Crystal & System & Method & Result \\
\hline
Pca2₁ Hf$_{0.5}$Zr$_{0.5}$O$_2$ with 6.25% Ti on the cation sites & (001) film, +3% biaxial strain, one Hf$_{15}$Zr$_{15}$Ti$_2$O$_{64}$ SQS & r²SCAN+rVV10 & effective coordination number (ECN) of Ti 5.3; average bond length of Ti 1.973 angstrom; effective coordination number (ECN) of Hf 6.2; average bond length of Hf 2.130 angstrom; effective coordination number (ECN) of Zr 6.4; average bond length of Zr 2.150 angstrom \\
Pca2₁ HfO$_2$ with 6.25% Ti on the cation sites & (001) film, -1% biaxial strain, one Hf$_{30}$Ti$_2$O$_{64}$ SQS & r²SCAN+rVV10 & effective coordination number (ECN) of Ti 6.3; average bond length of Ti 2.024 angstrom; effective coordination number (ECN) of Hf 6.8; average bond length of Hf 2.121 angstrom; effective coordination number (ECN) of O 3.4; average bond length of O 2.112 angstrom \\